First-principles data

## CdTl2Cs2F6 (C2/m)
r2SCAN shifted to the HSE06 gap results
onset of direct absorption at 1 per μm: 5.12 eV
calculated onset above band gap: 0.19 eV
onset of direct absorption at 10 per μm: 5.34 eV
direct absorption at 589 nm: 0.00 per μm
efficiency of an ideal solar cell 0.5 μm thick by direct absorption: 0.0 %

## SnNi3Ca2Ge (Pmma)
r2SCAN results
mean Bader basin volume (Ca): 14.7 Å³
mean Bader basin volume (Ni): 16.2 Å³
mean Bader basin volume (Sn): 27.0 Å³
mean Bader basin volume (Ge): 28.7 Å³

## Ir4Sc11 (Fm-3m)
r2SCAN results
interband ε2 (0.5 eV): 33
interband ε2 (0.75 eV): 38
interband ε2 (1 eV): 18
interband ε2 (1.25 eV): 16
interband ε2 (1.5 eV): 16
interband ε2 (2 eV): 17

## HfYAs2 (R-3m)
r2SCAN results
elastic constant (C11): 191 GPa
elastic constant (C12): 52.4 GPa
elastic constant (C13): 74.3 GPa
elastic constant (C33): 171 GPa
elastic constant (C44): 89.8 GPa
elastic constant (C14): 30.3 GPa

## Zr3Ta2Ga3 (P63/mcm)
r2SCAN results
reflectance (450 nm): 48 %
reflectance (550 nm): 56 %
reflectance (633 nm): 56 %
reflectance (650 nm): 55 %

## AlHo2Si2 (Immm)
r2SCAN results
mean interband ε2 from 800 to 2500 nm: 18

## YLa2CaSb4 (P2/m)
r2SCAN+rVV10 results
states at Fermi level with spin-orbit coupling: 0.50 per eV per atom

## PtLa3O7 (Cmcm)
HSE06 results
sizes of the largest moments within atomic spheres (Pt): 0.39 μB
sizes of the largest moments within atomic spheres (O): 0.11 μB

## C15H15NO4S (P-1)
r2SCAN+rVV10 results
mean Bader basin volume (C): 10.2 Å³
mean Bader basin volume (H): 6.3 Å³
mean Bader basin volume (O): 16.8 Å³
mean Bader basin volume (N): 14.3 Å³
mean Bader basin volume (S): 5.6 Å³

## Ag2RbPSe3S (Cm)
r2SCAN+rVV10 results
field gradient Vzz (P): 0.62 ×10²¹ V/m²
field gradient's asymmetry (P): 0.42
field gradient Vzz (S): 18.5 ×10²¹ V/m²
field gradient's asymmetry (S): 0.53
quadrupole coupling size (S): 31.1 MHz
highest NQR line (S): 16.3 MHz

## Al4Pd2Ir (Cmmm), Ir-193 Moessbauer spectrometry
r2SCAN results
isomer shift against Ir metal (Ir): 0.03 mm/s

## Ba2AuGa (P21/m)
r2SCAN results
volume: 34.4 Å³ per atom

## Sc2PTe2 (R-3m)
r2SCAN+rVV10 results
states at the Fermi level per eV per atom of its element (Sc 3d): 0.32
states at the Fermi level per eV per atom of its element (P 3p): 0.12
states at the Fermi level per eV per atom of its element (Te 5s): 0.008
states at the Fermi level per eV per atom of its element (Te 5p): 0.76

## CuPdLaAs2 (I-4m2)
r2SCAN results
quadrupole coupling size (Cu): 4.96 MHz
highest NQR line (Cu): 2.48 MHz
field gradient Vzz (As): 14.7 ×10²¹ V/m²
field gradient's asymmetry (As): 0.03
quadrupole coupling size (As): 110 MHz
highest NQR line (As): 55.3 MHz

## K3Sc(PO4)2 (P-3)
r2SCAN results
electrons per atom (filled shells, K 3p): 6.0
band centre from the valence band top (filled shells, K 3p): -11.33 eV
electrons per atom (filled shells, Sc 3d): 1.2
band centre from the valence band top (filled shells, Sc 3d): -3.53 eV
electrons per atom (filled shells, P 3p): 1.1
band centre from the valence band top (filled shells, P 3p): -4.72 eV

## VCuBaTe3 (Cmcm)
r2SCAN+rVV10 results
nearest neighbours (Cu–Te): 2.57 Å
nearest neighbours (V–Te): 2.84 Å
nearest neighbours (Ba–Te): 3.48 Å